DFT results

| formula | system | theory | remark | result |
|---|---|---|---|---|
| a-InGaZnO (In:Ga:Zn = 2:3:1) | O atom (bonded to 1 In and 3 Ga; 3.82 Å from the defect) at interstitial H (charge +1; as a hydroxyl; nearest metals Zn at 2.3 Å, Ga at 2.6 Å, In at 2.6 Å, In at 2.7 Å and Ga at 2.9 Å) | LAK on r2SCAN geometries | such values missed their lab check; a learned potential made the glass | ¹⁷O quadrupolar coupling constant C_Q 3.68 MHz |
| amorphous In-Ga oxide (In:Ga = 1:2) | O atom (bonded to 2 In and 2 Ga; 3.32 Å from the defect) at interstitial H (charge +1; as a hydroxyl; nearest metals Ga at 2.3 Å, In at 2.7 Å, Ga at 3.1 Å, In at 3.3 Å and Ga at 3.3 Å) | LAK on r2SCAN geometries | such values missed their lab check; a learned potential made the glass | ¹⁷O quadrupolar coupling constant C_Q 1.40 MHz |
| amorphous In-Ga oxide (In:Ga = 1:1) | O atom (bonded to 1 In and 2 Ga at 1.88 to 2.17 Å), defect-free, quenched sample 8 | r²SCAN | such values missed their lab check; a learned potential made the glass | ¹⁷O quadrupolar coupling constant C_Q 4.47 MHz; electric-field-gradient (EFG) asymmetry η 0.64 |
| amorphous In-Ga-Zn oxide (In:Ga:Zn = 3:2:1) | O atom (bonded to 3 In and 1 Zn; 2.42 Å from the defect) at an O vacancy (charge +2; the missing O was bonded to 1 In, 1 Ga and 2 Zn; nearest metals Ga at 2.3 Å, Zn at 2.3 Å, Zn at 2.5 Å, In at 2.6 Å and Zn at 3.1 Å) | LAK on r2SCAN geometries | such values missed their lab check; a learned potential made the glass | ¹⁷O quadrupolar coupling constant C_Q 5.34 MHz |
| Ga-Zn-O in the amorphous phase (Ga:Zn at. ratio 5:1) | O atom (bonded to 2 Ga and 1 Zn; 3.44 Å from the defect) at an O vacancy holding one H (charge -1; as H on metal; the missing O was bonded to 3 Ga and 1 Zn; nearest metals Ga at 1.6 Å, Ga at 1.7 Å, Ga at 2.3 Å, Zn at 2.6 Å and Ga at 3.4 Å) | HSE06 on r2SCAN geometries | such values missed their lab check; a learned potential made the glass; metals trap two of the electrons | ¹⁷O quadrupolar coupling constant C_Q 5.90 MHz |
| In-Zn-O in the amorphous phase (In:Zn at. ratio 5:1) | O atom (bonded to 4 In; 3.02 Å from the defect) at an O vacancy (charge 0; the missing O was bonded to 2 In and 1 Zn; nearest metals In at 1.2 Å, In at 2.1 Å, Zn at 2.2 Å, Zn at 3.1 Å and In at 3.4 Å) | HSE06 on r2SCAN geometries | such values missed their lab check; a learned potential made the glass | ¹⁷O quadrupolar coupling constant C_Q 1.90 MHz |
| a-InGaZnO (In:Ga:Zn = 1:4:1) | O atom (bonded to 2 Ga and 1 Zn; 3.88 Å from the defect) at an O vacancy (charge 0; the missing O was bonded to 3 Ga; nearest metals Ga at 1.2 Å, Ga at 1.7 Å, Ga at 3.0 Å, Zn at 3.1 Å and Ga at 3.5 Å) | LAK on r2SCAN geometries | such values missed their lab check; a learned potential made the glass | ¹⁷O quadrupolar coupling constant C_Q 5.38 MHz |
| Ga-Zn-O in the amorphous phase (Ga:Zn at. ratio 1:2) | O atom (bonded to 1 Ga and 3 Zn; 2.75 Å from the defect) at an O vacancy (charge +2; the missing O was bonded to 4 Zn; nearest metals Zn at 2.4 Å, Zn at 2.5 Å, Zn at 2.7 Å, Zn at 2.8 Å and Zn at 3.2 Å) | LAK on r2SCAN geometries | such values missed their lab check; a learned potential made the glass | ¹⁷O quadrupolar coupling constant C_Q 2.43 MHz |
| Ga-Zn-O in the amorphous phase (Ga:Zn at. ratio 2:1) | O atom (bonded to 3 Ga; 3.93 Å from the defect) at an O vacancy (charge +2; the missing O was bonded to 3 Ga; nearest metals Ga at 2.1 Å, Ga at 2.1 Å, Ga at 2.6 Å, Ga at 2.8 Å and Zn at 2.9 Å) | r²SCAN | such values missed their lab check; a learned potential made the glass | ¹⁷O quadrupolar coupling constant C_Q 5.29 MHz; electric-field-gradient (EFG) asymmetry η 0.17 |
| In-Ga-O in the amorphous phase (In:Ga at. ratio 3:1) | O atom (bonded to 3 In and 1 Ga; 3.71 Å from the defect) (the higher in coupling of 2 such) at interstitial H (charge -1; as a hydroxyl; nearest metals Ga at 2.3 Å, In at 2.6 Å, In at 2.8 Å, Ga at 3.0 Å and In at 3.3 Å) | r²SCAN | such values missed their lab check; a learned potential made the glass; the structure isn't a minimum in HSE06; it may ionize in a larger cell; metals trap two of the electrons, and in HSE06 such forms are almost never as stable as charge +1; includes a lasting rearrangement of the glass | ¹⁷O quadrupolar coupling constant C_Q 3.35 MHz; electric-field-gradient (EFG) asymmetry η 0.88 |
| a-InGaZnO₄ (cooling rate 3 K/ps) | O atom (bonded to 1 Ga and 3 Zn; 2.87 Å from the defect) at an O vacancy with one H 2.2 Å away (charge -1; as H on metal; the missing O was bonded to 1 In, 1 Ga and 2 Zn; the metals nearest to the vacant site are Ga at 1.7 Å, Zn at 1.8 Å, Zn at 2.3 Å, In at 2.4 Å and Zn at 2.9 Å) | r²SCAN | such values missed their lab check; a learned potential made the glass; metals trap two of the electrons, and in HSE06 such forms are almost never as stable as charge +1 | ¹⁷O quadrupolar coupling constant C_Q 2.19 MHz; electric-field-gradient (EFG) asymmetry η 0.13 |
| a-InGaZnO (In:Ga:Zn = 2:1:3) | O atom (bonded to 1 In, 1 Ga and 2 Zn; to 1 In, 1 Ga and 3 Zn without the defect; 3.12 Å from the defect) at an O vacancy holding two H (charge +2; as one H on metal and a hydroxyl; the missing O was bonded to 2 In and 2 Zn; nearest metals In at 2.1 Å, In at 2.2 Å, Zn at 2.6 Å, Zn at 3.1 Å and Zn at 3.2 Å) | r²SCAN | such values missed their lab check; a learned potential made the glass | ¹⁷O quadrupolar coupling constant C_Q 0.64 MHz; electric-field-gradient (EFG) asymmetry η 0.77 |
| a-InGaZnO (In:Ga:Zn = 2:1:1) | O atom (bonded to 4 In; 3.51 Å from the defect) at an O vacancy (charge +2; the missing O was bonded to 1 In and 2 Ga; nearest metals Ga at 1.7 Å, Ga at 2.2 Å, In at 2.3 Å, Zn at 3.1 Å and In at 3.3 Å) | LAK on r2SCAN geometries | such values missed their lab check; a learned potential made the glass; includes a lasting rearrangement of the glass | ¹⁷O quadrupolar coupling constant C_Q 2.27 MHz |
| In-Ga-O in the amorphous phase (In:Ga at. ratio 2:1) | O atom (bonded to 4 In at 2.06 to 2.43 Å), defect-free, quenched sample 4 | r²SCAN | such values missed their lab check; a learned potential made the glass | ¹⁷O quadrupolar coupling constant C_Q -4.26 MHz; electric-field-gradient (EFG) asymmetry η 0.23 |
| In-Ga-O in the amorphous phase (In:Ga at. ratio 1:5) | O atom (bonded to 3 Ga; 2.07 Å from the defect) at an O vacancy holding two H (charge +2; as one H on metal and a hydroxyl; the missing O was bonded to 3 Ga; nearest metals Ga at 1.9 Å, Ga at 1.9 Å, Ga at 3.1 Å, Ga at 3.8 Å and Ga at 3.9 Å) | HSE06 on r2SCAN geometries | such values missed their lab check; a learned potential made the glass | ¹⁷O quadrupolar coupling constant C_Q 2.60 MHz |
| In-Zn-O in the amorphous phase (In:Zn at. ratio 1:1) | O atom (bonded to 1 In and 3 Zn; 2.56 Å from the defect) at an O vacancy with one H 2.3 Å away (charge -1; as H on metal; the missing O was bonded to 1 In and 3 Zn; the metals nearest to the vacant site are In at 1.5 Å, Zn at 1.7 Å, Zn at 1.9 Å, Zn at 2.4 Å and Zn at 3.4 Å) | HSE06 on r2SCAN geometries | such values missed their lab check; a learned potential made the glass; it may ionize in a larger cell; metals trap two of the electrons, and in HSE06 such forms are almost never as stable as charge +1 | ¹⁷O quadrupolar coupling constant C_Q -1.69 MHz |
| amorphous Ga-Zn oxide (Ga:Zn = 1:1) | O atom (of a hydroxyl; neighbours Zn at 2.06 Å (which has 5 O), Zn at 2.08 Å (4 O), Ga at 2.09 Å (5 O); H at 0.974 Å; 0.97 Å from the defect) at interstitial H (charge -1; as a hydroxyl; nearest metals Zn at 2.5 Å, Ga at 2.6 Å, Ga at 2.6 Å, Zn at 2.7 Å and Zn at 2.9 Å) | LAK on r2SCAN geometries | such values missed their lab check; a learned potential made the glass; metals trap two of the electrons | ¹⁷O quadrupolar coupling constant C_Q -6.02 MHz; electric-field-gradient (EFG) asymmetry η 0.52 |
| a-InGaZnO (In:Ga:Zn = 1:2:1) | O atom (bonded to 1 Ga and 2 Zn; 2.76 Å from the defect) at an O vacancy holding one H (charge -1; as H on metal; the missing O was bonded to 1 In, 1 Ga and 1 Zn; nearest metals Zn at 1.7 Å, Ga at 1.9 Å, In at 2.6 Å, Ga at 3.0 Å and Ga at 3.4 Å) | r²SCAN | such values missed their lab check; a learned potential made the glass; it may ionize in a larger cell; metals trap two of the electrons, and in HSE06 such forms are almost never as stable as charge +1 | ¹⁷O quadrupolar coupling constant C_Q 5.42 MHz; electric-field-gradient (EFG) asymmetry η 0.58 |
| amorphous In-Ga-Zn oxide (In:Ga:Zn = 5:1:6) | O atom (bonded to 2 In and 3 Zn; to 1 In and 3 Zn without the defect; 2.98 Å from the defect) at an O vacancy (charge 0; the missing O was bonded to 4 Zn; nearest metals Zn at 1.5 Å, Zn at 1.6 Å, Zn at 1.7 Å, Zn at 2.9 Å and Zn at 3.2 Å) | LAK on r2SCAN geometries | such values missed their lab check; a learned potential made the glass | ¹⁷O quadrupolar coupling constant C_Q -2.68 MHz |
| In-Zn-O in the amorphous phase (In:Zn at. ratio 2:1) | O atom (bonded to 3 In and 1 Zn; 3.66 Å from the defect) at an O vacancy holding two H (charge 0; as two H on metals; the missing O was bonded to 1 In and 2 Zn; nearest metals Zn at 2.0 Å, In at 2.1 Å, Zn at 2.3 Å, In at 3.4 Å and In at 3.4 Å) | LAK on r2SCAN geometries | such values missed their lab check; a learned potential made the glass | ¹⁷O quadrupolar coupling constant C_Q 2.78 MHz |
| a-InGaZnO (In:Ga:Zn = 3:1:1) | O atom (bonded to 3 In at 2.06 to 2.13 Å), defect-free, quenched sample 5 | r²SCAN | such values missed their lab check; a learned potential made the glass | ¹⁷O quadrupolar coupling constant C_Q 2.65 MHz; electric-field-gradient (EFG) asymmetry η 0.53 |
| Ga-Zn-O in the amorphous phase (Ga:Zn at. ratio 1:5) | O atom (bonded to 4 Zn; 3.01 Å from the defect) at an O vacancy holding one H (charge +1; as H on metal; the missing O was bonded to 5 Zn; nearest metals Zn at 2.1 Å, Zn at 2.1 Å, Zn at 2.4 Å, Zn at 2.4 Å and Zn at 2.8 Å) | HSE06 on r2SCAN geometries | such values missed their lab check; a learned potential made the glass | ¹⁷O quadrupolar coupling constant C_Q -3.13 MHz |
| a-InGaZnO (In:Ga:Zn = 1:3:6) | O atom (bonded to 2 Ga and 2 Zn; 3.50 Å from the defect) at an O vacancy with one H 2.9 Å away (charge -1; as H on metal; the missing O was bonded to 1 Ga and 3 Zn; the metals nearest to the vacant site are Zn at 1.7 Å, Ga at 1.7 Å, Zn at 1.7 Å, Zn at 2.6 Å and Zn at 2.9 Å) | r²SCAN | such values missed their lab check; a learned potential made the glass; metals trap two of the electrons, and in HSE06 such forms are almost never as stable as charge +1 | ¹⁷O quadrupolar coupling constant C_Q 1.84 MHz; electric-field-gradient (EFG) asymmetry η 0.28 |
| a-InGaZnO (In:Ga:Zn = 3:1:2) | O atom (bonded to 2 In and 1 Zn; 2.32 Å from the defect) at interstitial H (charge +1; as a hydroxyl; nearest metals In at 2.4 Å, In at 2.4 Å, Ga at 2.4 Å, Zn at 2.6 Å and Zn at 3.2 Å) | HSE06 on r2SCAN geometries | such values missed their lab check; a learned potential made the glass | ¹⁷O quadrupolar coupling constant C_Q 5.29 MHz |
| non-crystalline Ga₂O₃ | O atom (bonded to 3 Ga; 3.91 Å from the defect) at an O vacancy (charge +2; the missing O was bonded to 3 Ga; nearest metals Ga at 1.9 Å, Ga at 2.2 Å, Ga at 2.9 Å, Ga at 3.0 Å and Ga at 3.2 Å) | HSE06 on r2SCAN geometries | such values missed their lab check; a learned potential made the glass; includes a lasting rearrangement of the glass | ¹⁷O quadrupolar coupling constant C_Q 5.90 MHz |